Simulation summary

* OH-terminated amorphous HfO2 (6.7 OH nm⁻²), reaction O-[C5H13O2Si]* + Hf(MeCp)2Me(OMe) → O-Hf(MeCp)2(OMe)* + [C5H13O2Si]Me* (Hf(MeCp)2Me(OMe) = methoxo(methyl)bis(methylcyclopentadienyl)hafnium) at a full inhibitor layer of trimethoxy(propyl)silane (bound by Si(nPr)(OMe)3 + H* → SiC5H13O2* + CH4O; 2.5 per nm²), less one molecule per cell,, 1.19 nm² periodic slab, gas held at 10 Pa: transition-state theory on r2SCAN+rVV10 (remark: not checked against measurements; a spectator ligand has slipped on or left its metal; an unconfirmed saddle; one patch of a glass that a learned potential made; the product can fall back, so it assumes a further step that takes 1 s; with estimated vibrations) log10(r_net / s⁻¹) per site at 150 °C, competing reactions neglected -18.4, log10(r_net / s⁻¹) per site at 250 °C, competing reactions neglected -18.1, log10(r_net / s⁻¹) per site at 350 °C, competing reactions neglected -18.0
* OH-terminated amorphous SiO2 (4.1 OH nm⁻²), reaction O-H* + RuCpEt(CO)2 → O-RuEt(CO)2* + CpH (RuCpEt(CO)2 = dicarbonyl(cyclopentadienyl)(ethyl)ruthenium) at a full inhibitor layer of (dimethylamino)trimethylsilane (bound by SiMe3(NMe2) + H* → SiC3H9* + C2H7N; 2.8 per nm²), 1.45 nm² periodic slab, gas held at 10 Pa: transition-state theory on HSE06-D3(BJ)//r2SCAN+rVV10 (remark: not checked against measurements; a higher saddle may lie on the way; an unconfirmed saddle; one patch of a glass that a learned potential made; the separated products may be too high; the slab has a lower form; with estimated vibrations) log10(r_net / s⁻¹) per site at 150 °C, competing reactions neglected -35.0, log10(r_net / s⁻¹) per site at 250 °C, competing reactions neglected -28.7, log10(r_net / s⁻¹) per site at 350 °C, competing reactions neglected -24.4
* bare W(110), reaction HfCp2Me2 → Hf(C5H5)2Me* + Me* (HfCp2Me2 = bis(cyclopentadienyl)dimethylhafnium) at a full inhibitor layer of acetic acid (bound by AcOH → C2H3O2* + ½ H2; 7.4 per nm²), 1.48 nm² cell, gas at 10 Pa: transition-state theory on optB88-vdW//r2SCAN+rVV10 (remark: not checked against measurements; from a constrained structure, not a true saddle; the final products' energy is unknown; with estimated vibrations) log10(r_net / s⁻¹) per site at 150 °C, competing reactions neglected -79.5, log10(r_net / s⁻¹) per site at 250 °C, competing reactions neglected -65.1, log10(r_net / s⁻¹) per site at 350 °C, competing reactions neglected -55.2
* a-Si3N4 with an areal density of 4.3 per nm² for NH2 and 4.3 per nm² for NH, reaction [C2H3O2]* + MoO2Cl2 → Cl* + [C2H3O2]MoO2Cl at a full inhibitor layer of acetic acid (bound by AcOH + NH2* → C2H3O2* + NH3; 4.3 per nm²), 1.16 nm² periodic slab, gas held at 10 Pa: transition-state theory on optB88-vdW//r2SCAN+rVV10 (remark: not checked against measurements; from a constrained structure, not a true saddle; its edge-sharing tetrahedra may be unusually reactive; one patch of a glass that a learned potential made; the slab has a lower form; with estimated vibrations) log10(r_net / s⁻¹) per site at 250 °C, competing reactions neglected -9.0, log10(r_net / s⁻¹) per site at 400 °C, competing reactions neglected -7.0, log10(r_net / s⁻¹) per site at 550 °C, competing reactions neglected -5.7
* clean molybdenum (110) surface, reaction Mo(NMe2)4 → C8H23MoN4* + H* (by C-H scission; Mo(NMe2)4 = tetrakis(dimethylamido)molybdenum) at a full inhibitor layer of aniline (bound by aniline → C6H6N* + ½ H2; 2.6 per nm²), less one molecule per cell,, 1.54 nm² periodic slab, gas held at 10 Pa: transition-state theory on optB88-vdW//r2SCAN+rVV10 (remark: not checked against measurements; assumes that the H is carried off; its electronic state is in doubt; with estimated vibrations) log10(r_net / s⁻¹) per site at 150 °C, competing reactions neglected 0.2, log10(r_net / s⁻¹) per site at 250 °C, competing reactions neglected -0.9, log10(r_net / s⁻¹) per site at 350 °C, competing reactions neglected -1.6
* bare TiN(100) surface, reaction HfCpCl3 → Hf(C5H5)Cl2* + Cl* (HfCpCl3 = trichloro(cyclopentadienyl)hafnium), 1.16 nm² periodic slab, gas held at 10 Pa: transition-state theory on rev-vdW-DF2//r2SCAN+rVV10 (remark: this method missed its lab check on sticking probabilities; the product can fall back, so it assumes a further step that takes 1 s) log10(r_net / s⁻¹) per site at 150 °C, competing reactions neglected -1.0, log10(r_net / s⁻¹) per site at 250 °C, competing reactions neglected -0.6, log10(r_net / s⁻¹) per site at 350 °C, competing reactions neglected -0.4, log10(r_net / s⁻¹) per site at 450 °C, competing reactions neglected -0.8
* clean ruthenium (0001) surface, reaction Ru(dmpd)2 → C14H21Ru* + H* (by C-H scission; Ru(dmpd)2 = bis(2,4-dimethylpentadienyl)ruthenium) at a full inhibitor layer of butanethiol (bound by BuSH → C4H9S* + ½ H2; 5.7 per nm²), 1.57 nm² periodic slab, gas held at 10 Pa: transition-state theory on r2SCAN+rVV10 (remark: not checked against measurements; a surface atom is drawn up, over an unknown barrier; from a constrained structure, not a true saddle; the final products' energy is unknown; with estimated vibrations) log10(r_net / s⁻¹) per site at 150 °C, competing reactions neglected -68.0, log10(r_net / s⁻¹) per site at 250 °C, competing reactions neglected -55.6, log10(r_net / s⁻¹) per site at 350 °C, competing reactions neglected -47.1
* clean copper (111) surface, reaction Hacac → C5H7O2* + H* (by C-H scission; Hacac = acetylacetone (enol)), 0.88 nm² periodic slab, gas held at 10 Pa: transition-state theory on r2SCAN+rVV10 (remark: this method missed its lab check on sticking probabilities; assumes that the H is carried off) log10(r_net / s⁻¹) per site at 150 °C, competing reactions neglected -0.8, log10(r_net / s⁻¹) per site at 250 °C, competing reactions neglected -0.9, log10(r_net / s⁻¹) per site at 350 °C, competing reactions neglected -0.9, log10(r_net / s⁻¹) per site at 450 °C, competing reactions neglected -0.9
* OH-terminated amorphous Ta2O5 (4.7 OH nm⁻²), reaction C4H9S* + H2 → BuSH + H* at a full inhibitor layer of butanethiol (bound by BuSH + OH* → C4H9S* + H2O; 3.1 per nm²), 1.27 nm² periodic slab, gas held at 10 Pa: transition-state theory on r2SCAN+rVV10 (remark: this method missed its lab check on layers' densities and losses; one patch of a glass that a learned potential made; the slab has a lower form) log10(r_net / s⁻¹) per site at 150 °C, competing reactions neglected -11.3, log10(r_net / s⁻¹) per site at 250 °C, competing reactions neglected -8.6, log10(r_net / s⁻¹) per site at 350 °C, competing reactions neglected -6.8, log10(r_net / s⁻¹) per site at 450 °C, competing reactions neglected -5.6
* OH-terminated amorphous Al2O3 (7.2 OH nm⁻²), reaction [C2H5O]* + Mo(CO)6 → [C2H5O]Mo(CO)5* + CO at a full inhibitor layer of ethanol (bound by EtOH + OH* → C2H5O* + H2O; 5.4 per nm²), 1.11 nm² periodic slab, gas held at 10 Pa: transition-state theory on optB88-vdW//r2SCAN+rVV10 (remark: not checked against measurements; one patch of a glass that a learned potential made; the slab has a lower form; with estimated vibrations) log10(r_net / s⁻¹) per site at 150 °C, competing reactions neglected -13.1, log10(r_net / s⁻¹) per site at 250 °C, competing reactions neglected -10.7, log10(r_net / s⁻¹) per site at 350 °C, competing reactions neglected -9.0
* Si(100)-(2×1), with one H on each dimer atom, reaction Mo(NMe2)4 → Mo(NMe2)3* + NMe2* (opening one of the surface's Si-Si bonds; Mo(NMe2)4 = tetrakis(dimethylamido)molybdenum), 1.18 nm² cell, gas at 10 Pa: transition-state theory on rev-vdW-DF2//r2SCAN+rVV10 (remark: this method missed its lab check on sticking probabilities; a higher saddle may lie on the way; a structure isn't fully relaxed; an electron probably moves on adsorption; an unconfirmed saddle; crowded by its periodic images; the product can fall back, so it assumes a further step that takes 1 s; with estimated vibrations) log10(r_net / s⁻¹) per site at 150 °C, competing reactions neglected -9.9, log10(r_net / s⁻¹) per site at 250 °C, competing reactions neglected -10.7, log10(r_net / s⁻¹) per site at 350 °C, competing reactions neglected -11.2, log10(r_net / s⁻¹) per site at 450 °C, competing reactions neglected -11.6